Computed values

amorphous Al$_2$O$_3$ with one added Sn atom, charge q = +4, E$_F$ − E$_{VBM}$ = E$_g$/2, mean of the per-cell minimum-energy sites; HSE06 on r2SCAN geometries (remark: not checked against measurements; a learned potential made the glass); solution energy (against a free Sn atom) 0.28 eV